Calculations on Ni(CO)$_2$ on δ-Ni$_2$Si(100), Ni-terminated, in the b < a < c axis setting with rev-vdW-DF2 yield a net Bader charge on the adsorbate of -0.42 e, a work function change on adsorption (one adsorbate per 1.05 nm²) of 0.55 eV and a highest harmonic wavenumber of the adsorbate of 1894 cm-1.